Crystal  Symmetry  System  Functional  Lattice constant c [Å]  Volumetric mass density [g/cm^3]  ⟨dNN⟩ [Å]  Smallest first-neighbour distance of lead [Å]  Longest Pb bond length in the first coordination shell [Å]  (110) out-of-plane strain [%]
Sn8GePb7  P-4  (110)-plane biaxial strain: -0.8%  r2SCAN  13.28  6.935  2.840  2.772  2.973  0.657